Compound  Method  Remark  Minimum energy thermochemically required for the reaction at 0 K [eV]
gas-phase ion-pair formation e⁻ + TaF4(OiPr) → TaF3(OiPr)⁺ + F⁻ + e⁻  B2GP-PLYP-D3(BJ)//ωB97X-D3(BJ)  not checked against measurements  9.06
electron-impact fragmentation of As(SH)2 gas into the positive ion As(SH)⁺ and the negative ion SH⁻  CCSD(T)//ωB97X-D3(BJ)  not checked against measurements  8.39
gas-phase dissociative ionization e⁻ + ScCl2(NEtMe) → ScCl(NEtMe) + Cl⁺ + 2 e⁻  r2SCAN-D4//ωB97X-D3(BJ)  not checked against measurements  18.35
the gas-phase dissociative electron attachment e⁻ + BF(OH)2 → B(OH)2⁻ + F  PBE0-D3(BJ)//ωB97X-D3(BJ)  not checked against measurements  6.70
dissociative attachment process e + SrCl2 → Cl⁻ + SrCl in the gas phase  B2GP-PLYP-D3(BJ)//ωB97X-D3(BJ)  not checked against measurements  1.26
the gas-phase dissociative ionization e⁻ + BBr2(SH) → BBr(SH)⁺ + Br + 2 e⁻  PBE0-D3(BJ)//ωB97X-D3(BJ)  not checked against measurements  11.39
dissociative attachment process e + SeO3 → O⁻ + SeO2 in the gas phase  CCSD(T)//ωB97X-D3(BJ)  not checked against measurements  0.66
H-atom loss on electron ionization of gaseous SeHI (products: SeI⁺ + H + 2 e⁻)  r2SCAN-D4//ωB97X-D3(BJ)  not checked against measurements  11.53